{"compound": "m-Hf0.5Zr0.5O2 (111) slab in vacuum (P21/c, 2 cation layers)", "system": "ordering: alternating Hf/Zr planes, surface substitution: O → 2 F, substitutions per face per cell: 4, cell area: 49 Å²", "method": "r2SCAN+rVV10", "remark": "the same calculation in HSE06 missed its lab check; it may have no barrier to the lower form; only metastable; the k-mesh can miss a band edge", "ionisation energy (from the bulk band edge, face with the higher vacuum level) [eV]": 10.10, "ionisation energy (from the bulk band edge, face with the lower vacuum level) [eV]": 10.07}
{"compound": "freestanding (100)-oriented tetragonal HfO2 (P42/nmc) thin film with a thickness of 8 cation layers", "system": "1 O removed from each face of the 37 Å² slab cell with 2 Cl added for each one, indexed using cell edges of 3.6, 3.6 and 5.2 Å", "method": "r2SCAN+rVV10", "remark": "not checked against measurements; it may have no barrier to the lower form; only metastable; the k-mesh can miss a band edge", "ionisation energy (mean of both faces) [eV]": 8.28, "electron affinity (mean of both faces) [eV]": 4.19, "calculated band gap (counting any surface states) [eV]": 4.09}
{"compound": "Pca2_1 ZrO2 (001) slab in vacuum (8 cation layers)", "system": "c is the polar axis, 2 O per 27 Å² exchanged for F on each surface (2 F per O), faces assigned from the as-cleaved polarization", "method": "HSE06 on r2SCAN+rVV10 geometries", "remark": "not checked against measurements; the film left that phase as it relaxed, and what it became depends on the search; the k-mesh can miss a band edge", "ionisation energy (polarization's positive face) [eV]": 8.65, "ionisation energy (polarization's negative face) [eV]": 8.64, "electron affinity (polarization's positive face) [eV]": 3.11, "electron affinity (polarization's negative face) [eV]": 3.10, "calculated band gap (counting any surface states) [eV]": 5.54}